Computed values

compound  case  functional  remark  result
SnO2 (P42/mnm) with Ta on 2.08% of the Sn sites (5.7×10²⁰ cm⁻³)  periodic array of neutral dopants, at the undoped r2SCAN lattice, no spin-orbit coupling  LAK on r²SCAN geometries  not checked against measurements  number of free electrons donated by each dopant atom 1
P-doped Si3Ge (P-4m2, 2.08% of Si sites substituted, 7.5×10²⁰ cm⁻³)  ordered alloy, periodic array of neutral dopants, site beside 4 Si, at the undoped r2SCAN lattice, site symmetry -42m, no spin-orbit coupling  r2SCAN meta-GGA  not checked against measurements; another form is close in energy, and other methods may prefer it  number of free electrons donated by each dopant atom 1
heavily Sb-doped In2O3 (Ia-3) with 3.12% substitution on the In sublattice (9.5×10²⁰ cm⁻³)  r2SCAN cell dimensions of the dopant-free crystal, periodic neutral dopants on 6-coordinate sites with O ligands, local point group -3, spin-orbit effects excluded  LAK on r²SCAN geometries  not checked against measurements; another form is close in energy, and other methods may prefer it; one dopant per cell can't show mixed charge states  number of free electrons donated by each dopant atom 2
Si3Ge (P-4m2) containing 1.5×10²¹ Sb atoms/cm³ in place of 12.5% of the Ge atoms  neutral dopants arranged periodically in an ordered alloy, fixed undoped r2SCAN cell, without spin-orbit interaction  r2SCAN meta-GGA  not checked against measurements  number of free electrons donated by each dopant atom 1
zirconium-doped R3m InGaZnO4 with a dopant concentration of 3.1×10²¹ cm⁻³ (25% of the zinc sites)  crystal with separate Ga and Zn layers, neutral dopants in a periodic supercell, undoped r2SCAN lattice parameters, without SOC  LAK on r²SCAN geometries  not checked against measurements  number of free electrons donated by each dopant atom 2
3C-SiC (F-43m) with As on 6.25% of the Si sites (3.0×10²¹ cm⁻³)  periodic array of neutral dopants, at the undoped r2SCAN lattice, no spin-orbit coupling  r2SCAN meta-GGA  not checked against measurements  number of free electrons donated by each dopant atom 1
β-Ga2O3 (C2/m) with Nb on 4.17% of the Ga sites (1.6×10²¹ cm⁻³)  periodic array of neutral dopants, site beside 6 O, at the undoped r2SCAN lattice, site symmetry m, no spin-orbit coupling  LAK on r²SCAN geometries  not checked against measurements; one dopant per cell can't show mixed charge states; dopant states pin the Fermi level, so the carrier count is an estimate  number of free electrons donated by each dopant atom 0.25
ZnO (P63mc) at a doping level of 2.6×10²¹ cm⁻³ (6.25% substitution of Zn by B)  periodic dopants in charge state q = 0, undoped lattice parameters from r2SCAN, w/o SOC  r2SCAN meta-GGA  not checked against measurements  number of free electrons donated by each dopant atom 1
Te-doped InP (F-43m, 6.1×10²⁰ cm⁻³, 3.12% of P sites substituted)  periodic dopant array, charge state q = 0, cell fixed to the undoped r2SCAN+rVV10 lattice, no SOC  LAK on r²SCAN geometries  not checked against measurements  number of free electrons donated by each dopant atom 1
ZnO (P63mc) at a doping level of 1.2×10²¹ cm⁻³ (2.78% substitution of O by I)  periodic dopants in charge state q = 0, undoped lattice parameters from r2SCAN, w/o SOC  HSE06 on r²SCAN geometries  not checked against measurements  number of free electrons donated by each dopant atom 1; calculated undoped host band gap 2.514 eV
ZnO (P63mc) with H on 6.25% of the O sites (2.6×10²¹ cm⁻³)  periodic array of neutral dopants, at the undoped r2SCAN lattice, site symmetry 3m, no spin-orbit coupling  LAK on r²SCAN geometries  not checked against measurements; another form is close in energy, and other methods may prefer it  number of free electrons donated by each dopant atom 1
P42/mnm SnO2 containing 8.6×10²⁰ Cl atoms/cm³ in place of 1.56% of the O atoms  neutral dopant superlattice, r2SCAN cell parameters of the undoped host, mm2 (C2v) symmetry at the dopant, SOC excluded  r2SCAN meta-GGA  not checked against measurements; another form is close in energy, and other methods may prefer it  number of free electrons donated by each dopant atom 1
heavily tantalum-doped β-Ga2O3 (C2/m) with dopants occupying 8.33% of the gallium sites (3.2×10²¹ atoms/cm³)  periodically repeated neutral dopants, site with 6 O neighbors, r2SCAN lattice constants of the pristine host, no SOC  r2SCAN meta-GGA  not checked against measurements; one dopant per cell can't show mixed charge states; dopant states pin the Fermi level, so the carrier count is an estimate  number of free electrons donated by each dopant atom 0.67
3C-SiC (F-43m) with Te on 3.12% of the C sites (1.5×10²¹ cm⁻³)  periodic array of neutral dopants, at the undoped r2SCAN lattice, no spin-orbit coupling  HSE06 on r²SCAN geometries  not checked against measurements  number of free electrons donated by each dopant atom 2; calculated undoped host band gap 2.223 eV
Te-doped Ge (Fd-3m, 8.1×10²⁰ cm⁻³, 1.85 at.% substitutional Te)  neutral dopants arranged periodically, fixed undoped r2SCAN cell, without spin-orbit interaction, Ec evaluated at L  HSE06 on r²SCAN geometries  not checked against measurements  number of free electrons donated by each dopant atom 2